r²SCAN+rVV10 predicts that the reaction Si-O + NH3 → Si-NH2 + H-O of one molecule with one Si-O bond in CaMgSi2O6 in non-crystalline form (at one 1.65 Å bond selected for low product energy, attacked Si coordinated by 4 O, leaving O by 1 Si and 2 Mg, its other bonds at 113° and 125° to the breaking bond) (remark: a learned potential made the glass; other bonds change too) has a change in zero-point energy on forming the prereaction complex from the gas-phase molecule and the empty glass of 0.13 eV and a ZPVE contribution to the reaction energy ΔE_r (w.r.t. the gas-phase reactant and guest-free glass) of 0.12 eV.